Calculated properties

[BEEF-vdW] CCuMnY₂ (space group P4/mmm, #123), neutral vacancy on the copper sublattice, relative to the pure elements, supercell of 30 atoms (remark: not the ground state; doubtful: it includes the strain energy of another functional's geometry): formation energy = 1.2 eV
[r2SCAN+rVV10] Fe₁₁Ge₅ (space group Pm3̄m, #221), neutral vacancy on the germanium sublattice (site 1 of 3), supercell of 32 atoms, under germanium-rich conditions (remark: doubtful: it includes the strain energy of another functional's geometry): formation energy = -0.5 eV